When the reaction GeCl4 → GeCl3* + Cl* (opening one of the surface's Si-O bonds) on dried amorphous SiO2, with strained, exposed Si and 1.4 free OH per nm² (1.45 nm² cell, gas at 10 Pa) is calculated with transition-state theory on HSE06-D3(BJ)//r2SCAN+rVV10 (remark: r2SCAN+rVV10 missed its lab check on sticking probabilities; one patch of a glass that a learned potential made; the slab has a lower form; with estimated vibrations), the common logarithm of the forward reaction rate coefficient (per second, from the adsorbed state) at 250 °C is 5.9.
When the reaction [C2H3O2]* + Ru(EtCp)(dmpd) → dmpd* + [C2H3O2]Ru(EtCp) (Ru(EtCp)(dmpd) = (2,4-dimethylpentadienyl)(ethylcyclopentadienyl)ruthenium) at a full inhibitor layer of acetic acid (bound by AcOH + NH2* → C2H3O2* + NH3; 4.3 per nm²) on amorphous Si₃N₄ with surface densities of 4.3 NH₂ and 4.3 NH per nm² (supercell area 1.16 nm², p_gas = 10 Pa) is calculated with transition-state theory on rev-vdW-DF2//r2SCAN+rVV10 (remark: not checked against measurements; from a constrained structure, not a true saddle; its edge-sharing tetrahedra may be unusually reactive; one patch of a glass that a learned potential made; the slab has a lower form; with estimated vibrations), the common logarithm of the forward reaction rate coefficient (per second, from the adsorbed state) at 250 °C is -40.4.
When the reaction MoO2Cl2 → MoOCl2* + O* at a full inhibitor layer of bis(dimethylamino)dimethylsilane (bound by SiMe2(NMe2)2 → SiC6H17N2* + ½ H2; 1.9 per nm²) on bare Ru(0001) (1.57 nm² cell, gas at 10 Pa) is calculated with transition-state theory on optB88-vdW//r2SCAN+rVV10 (remark: not checked against measurements; from a constrained structure, not a true saddle; the adsorbed precursor is ionized, so this holds only at about one per cell; the inhibitors move aside, over an unknown barrier; the rate leaves out the wait in a deeper state, so may be far too fast; the top may be a constrained point on the way into the layer; with estimated vibrations), the common logarithm of the forward reaction rate coefficient (per second, from the adsorbed state) at 400 °C is 10.1.
When the reaction Mo(CO)6 → Mo(CO)5* + CO at a full inhibitor layer of hexanethiol (bound by HexSH + OH* → C6H13S* + H2O; 4.5 per nm²) on amorphous Al₂O₃ with 7.2 OH per 100 Å² of surface (supercell area 1.11 nm², p_gas = 10 Pa) is calculated with transition-state theory on optB88-vdW//r2SCAN+rVV10 (remark: not checked against measurements; from a constrained structure, not a true saddle; one patch of a glass that a learned potential made; the slab has a lower form; with estimated vibrations), the common logarithm of the forward reaction rate coefficient (per second, from the adsorbed state) at 250 °C is -37.3.
When the reaction [C4H9S]* + Hf(NMe2)4 → NMe2* + [C4H9S]Hf(NMe2)3 (Hf(NMe2)4 = tetrakis(dimethylamido)hafnium) at a full inhibitor layer of butanethiol (bound by BuSH + OH* → C4H9S* + H2O; 3.3 per nm²) on amorphous HfO₂ with 6.7 OH per 100 Å² of surface (supercell area 1.19 nm², p_gas = 10 Pa) is calculated with transition-state theory on HSE06-D3(BJ)//r2SCAN+rVV10 (remark: not checked against measurements; from a constrained structure, not a true saddle; one patch of a glass that a learned potential made; with estimated vibrations), the common logarithm of the forward reaction rate coefficient (per second, from the adsorbed state) at 250 °C is -3.3.